Calculated properties

Crystal & Space group & System & Functional & Remark & Result \\
\hline
O vacancy near the SiO2/polar-GaN interfaces & - & 1.1 Å into the amorphous SiO2 from interface 2, the N face, (000-1), of GaN against SiO2, total charge 0, reaction: Si-Si + a free H atom → Si• + H-Si, or a bridge of H & LC-ωPBE & one path at one site in one model; not checked against measurements & Ea (forward) 1.00 eV; Ea,rev 2.02 eV; reaction energy (negative = exothermic) -1.02 eV \\
SiH3N(CH3)2 adsorbed on Si-terminated NiSi2(111) precovered with 15.6 Ni per nm² & - & 1.15 nm² cell & rev-vdW-DF2 & - & shortest interfacial N–Ni bond, adsorbate N to surface Ni 2.06 Å; shortest interfacial Si–Ni bond, adsorbate Si to surface Ni 2.34 Å; shortest Si(adsorbate)–Si(surface) bond length 2.79 Å; shortest interfacial H–Ni bond, adsorbate H to surface Ni 1.53 Å; C-N bond length of the adsorbed species 1.49 Å; N-Si bond length of the adsorbed species 1.85 Å \\
C_O with added H near the a-HfO2/a-In3GaZn2O8 interface & - & a-In3GaZn2O8 side of interface 1, d = 0.5 Å & HISS & one site in one model; includes a wider rearrangement of the stack; the passivant doesn't stay bonded at the defect; not checked against measurements & energy released on binding a free H atom, with the defect in charge state +4 both before and after 2.22 eV; energy released on binding a free H atom, with the defect in charge state +3 both before and after 3.42 eV \\
Nb4N3 & I4/mmm, no. 139 & - & PBEsol on rescaled r2SCAN geometries & - & E_f -1.19 eV atom⁻¹ \\
a free-standing (010) film of 6 cation layers cut from polar orthorhombic (Pca21) Hf0.5Zr0.5O2 & - & polar axis c, Hf and Zr in alternate planes, 2×1 cell, bare, doped with 1 Ti for Hf per 53 Å² cell, dopants in the middle layers & one-shot HSE06 on r2SCAN+rVV10 orbitals and geometries & not checked against measurements; the k-mesh can miss a band edge & surface ionization potential on the side where the vacuum level lies higher 8.89 eV; ionization energy (IE) on the side with the lower vacuum energy 8.70 eV; EEA on the high-vacuum-level side of the film 3.95 eV; electron affinity of the surface with the lower vacuum level 3.75 eV; calculated band gap Eg (counting any surface states) 4.94 eV \\
Co at the Σ9 (114)[1-10] symmetric tilt grain boundary in fcc Ir & - & substituting for Ir, 0.8 solute atoms per nm² & PBEsol + Landauer transport & the same calculation in r2SCAN missed its lab check on pure metals' clean boundaries; a lower structure may exist; what a magnetic solute adds depends strongly on the functional; the functionals differ on the solute's moment; may not be converged & specific resistance of the spin-up channel 1.09 fΩ m²; spin-down specific resistance 1.09 fΩ m² \\
a-In-Zn-O (cation ratio In:Zn = 1:2) & - & Zn atom (bonded to 4 O; 2.77 Å from the defect) at interstitial H (charge -1; as a hydroxyl; nearest metals Zn at 2.5 Å, Zn at 2.6 Å, Zn at 2.6 Å, In at 2.7 Å and In at 2.7 Å) & HSE06 on r2SCAN geometries & such values missed their lab check; a learned potential made the glass; it may ionize in a larger cell; metals trap two of the electrons, and in HSE06 such forms are almost never as stable as charge +1; includes a lasting rearrangement of the glass & QCC C_Q for Zn-67 16.7 MHz \\
cubic yttrium sesquioxide & Ia-3, no. 206 & Y-site Fe (Fe_Y), on Y bonded to 6 O at 2.28 Å on average, magnetization 4 μB per cell at charge +1 and 5 μB per cell at charge 0 & DFT-r2SCAN & - & offset ΔQ of the potential energy curve minima for charge states +1 and 0 2.46 amu^½ Å; largest single-atom relaxation between charge states +1 and 0 0.21 Å \\
a Si dangling bond (backed by two Si and one O) near the interface of SiO2 on Si(001) & - & 1.2 Å into the Si from interface 1, total charge 0, reaction: Si• + NH3 → Si-NH2 + H & DFT-r2SCAN & one path at one site in one model; the bonds that change differ from those named; the released atom ends up bonded, not free; only one step of a longer route, starting from an intermediate; the products have a lower arrangement; only H's modes are counted; not checked against measurements & ΔE_ZPE‡ (forward, H) -0.239 eV; ZPE correction to the forward barrier (D) -0.169 eV; ZPE(transition state) − ZPE(final state) for hydrogen -0.070 eV; ZPE correction to the reverse activation energy (D) -0.049 eV; ZPE correction to ΔE_rxn with ordinary hydrogen (protium) -0.169 eV; ZPE correction to the reaction energy (D) -0.120 eV \\
an O vacancy near the interface of SiO2 on relaxed Si0.25Ge0.75(001) & - & 4.0 Å into the amorphous SiO2 from interface 1, at a site bonded to 2 Si & TASK & one site in one model; one charge is only metastable; not converged with the cell's size; the same calculation in HSE06 missed its lab check & +2/+1 CTL relative to the Si0.25Ge0.75 VBM -1.16 eV; +2/0 CTL relative to the Si0.25Ge0.75 VBM -2.21 eV \\
metal-insulator-metal stack (amorphous SiO2, TiN(001) electrodes, O excess of 1.7 atoms/nm²) & - & O atom (bonded to 2 Si at 1.64 to 1.75 Å and 1 Ti at 2.18 Å; 3.3 Å from the defect's centre; 2.1 Å into the amorphous SiO2 from the electrode's outer plane) at F on O's site (2.0 Å into the amorphous SiO2 from the electrode's outer plane) in a stack & LAK ΔSCF on r2SCAN geometries & atoms' shifts narrowly missed their lab check; one small model of the interface; the shift's zero is unsure by a few tenths of an eV & O 1s core-level shift (CLS) referenced to the average binding energy 3 to 5.5 Å from the metal in amorphous SiO2 with the defect absent -0.06 eV \\
Mo(NH2)3Cl2 + NH3 → Mo(NH2)4Cl + HCl (gas-phase protonolysis) & - & - & CCSD(T)//ωB97X-D3(BJ) & the same calculation in ωB97M-V missed its lab check on transition metals' reaction enthalpies & ΔH of reaction at 298 K 72.9 kJ mol⁻¹ \\
wurtzite gallium mononitride & - & Cd–Mn defect pair (Cd_Ga–Mn_Ga), charge -1, spin 2, about Cs symmetry, nucleus: Mn with 4 N at 1.87 to 2.01 Å, part of the defect and with the most spin & DD-PBE0 on HSE06 geometries & - & net unpaired spin inside the atomic Voronoi polyhedron 3.758 electrons \\
bulk crystalline BaF2 & Fm-3m & etch reaction BaF2(s) + pyridine(g) → BaF2(py)(g) (py = pyridine) & rev-vdW-DF2//r2SCAN+rVV10 & only r2SCAN+rVV10 has a lab check's verdict & ΔE_rxn per atom removed (overall reaction) 2.98 eV \\
4-atom Nb cluster on H-terminated Ru(0001), H in fcc sites at full monolayer coverage & - & energetically best mounded or standing shape & r2SCAN+rVV10 & - & d_min(Nb-Nb) in the cluster 2.51 Å; shortest distance to a surface H atom 2.04 Å; total Bader charge of the cluster 2.56 e; Hirshfeld-partitioned net spin moment on the supported cluster 0.6 μ_B; E_adh, frozen free-cluster reference (positive = bound) 11.43 eV \\
reaction Rh(EtCp)(cod)* + O* → Rh(cyclo[C(CHCH3)CHCHCHCH])(cod)* + OH* on Rh(100) & - & cod: 1,5-cyclooctadiene & harmonic transition-state theory on RPBE//rev-vdW-DF2 & an adsorbed state has a lower form, perhaps behind a barrier & log10 of the site-normalized forward rate constant in s⁻¹ at unit coverages, 200 °C 3.8; log10 of the site-normalized forward rate constant in s⁻¹ at unit coverages, 300 °C 5.2; log10 of the site-normalized forward rate constant in s⁻¹ at unit coverages, 400 °C 6.2 \\
a-In-Ga-O (cation ratio In:Ga = 1:1) & - & O atom (bonded to 2 In and 1 Ga; 2.99 Å from the defect) at interstitial H (charge -1; as H on metal; nearest metals Ga at 1.5 Å, Ga at 1.7 Å, Ga at 2.9 Å, In at 3.0 Å and In at 3.3 Å) & DFT-r2SCAN & not checked against measurements; a learned potential made the glass; usually not the lowest form at this charge; without the cell's charged background, about 0.2 eV higher per unit of positive charge; with the core hole its sign may differ & O 1s XPS binding energy shift (initial-state approximation) referenced to the mean of all O sites in the defect-free film -0.43 eV; ΔEB(O 1s, initial state) with respect to the same site in the defect-free cell -0.22 eV \\
CdSe:Cl (wurtzite, P63mc) with Cl_Se on 6.25% of the Se sublattice, 1.1×10²¹ cm⁻³ & - & periodically repeated neutral impurity, at the pure host's r2SCAN+rVV10 lattice constants, SOC not included & DFT-r2SCAN & the same calculation in HSE06 missed its lab check & Drude effective mass in the c direction of the dopant-free host with the same number of electrons in rigid bands 0.449 m_e; optical effective mass normal to c of the undoped host at the same electron density in the rigid-band approximation 0.481 m_e \\
reaction Mo(PhMe)2* → Mo(cyclo[C(CH2)CHCHCHCHCH])(PhMe)* + H* on Mo(110) precovered with 9.1 CO per nm² & - & slab cell with a surface area of 1.75 nm² & rev-vdW-DF2 & this method missed its lab check on clean surfaces' barriers; any barrier to entering the layer is left out & transition-state energy relative to the gas-phase reactant -1.68 eV \\
clean rutile SnO2(110) slab & - & ordered monolayer of the thiol C10H5F17S (R-SH → RS* + H*, R = 1H,1H,2H,2H-perfluorodecyl, H* on a surface anion), areal density 3.11 nm⁻², 2-molecule supercell & BEEF-vdW on rev-vdW-DF2 geometries & not checked against measurements; sensitive to the slab's thickness & reaction energy per molecule relative to the uncoated surface and gas-phase molecules (negative = favorable) -2.26 eV \\
a-Ga2O3 & - & O atom (bonded to 3 Ga at 1.82 to 1.93 Å) (the 2nd highest in coupling of 3 such), melt-quench model no. 5, without defects & HSE06 on r2SCAN geometries & such values missed their lab check; a learned potential made the glass & ¹⁷O quadrupolar coupling constant C_Q 5.54 MHz \\
near-interface V_As at the cation-terminated In0.5Ga0.5As(001)/Al2O3 interface & - & 2.0 Å into the In0.5Ga0.5As from interface 1, the upper cation-terminated (001) face of In0.5Ga0.5As against Al2O3, site bonded to 2 Ga + 2 In & DFT-HSE06 & one site in one model; one charge is only metastable; includes a wider rearrangement of the stack; this method missed its lab check; includes rebonding & total mass-weighted displacement, +1/-1 12.9 amu^½ Å \\
gas-phase ligand exchange between NbH3F2 and SiH4 to form NbH4F and SiH3F & - & - & transition-state theory with Eckart tunneling on r2SCAN-D4//ωB97X-D3(BJ) & not checked against measurements & log10 k_HPL at 100 °C (k in cm³/molecule/s) -26.1; log10 k_HPL at 200 °C (k in cm³/molecule/s) -23.4; log10 k_HPL at 300 °C (k in cm³/molecule/s) -21.7; log10 k_HPL at 400 °C (k in cm³/molecule/s) -20.4 \\
silylation channel of the gas-phase SnCl2 + SiHCl3 reaction leading to Sn(SiCl3)Cl + HCl & - & - & ωB97M-V//ωB97X-D3(BJ) & - & κ_Eck at 100 °C for the highest-lying TS 1.6; κ_Eck at 200 °C for the highest-lying TS 1.4; κ_Eck at 300 °C for the highest-lying TS 1.2; κ_Eck at 400 °C for the highest-lying TS 1.2 \\